[transition-state theory on r²SCAN+rVV10] a single Ir adatom on Cu(110) under 1.5% of biaxial tension (remark: not checked against measurements; the adatom is metastable, as it's lower once it enters or rearranges the surface; the prefactor is assumed, and may be tenfold off): exchange frequency per pathway with a surface atom at 25 °C = 1e+07 s⁻¹, exchange frequency per pathway with a surface atom at 100 °C = 1.2e+08 s⁻¹, exchange frequency per pathway with a surface atom at 250 °C = 1.9e+09 s⁻¹, exchange frequency per pathway with a surface atom at 400 °C = 9e+09 s⁻¹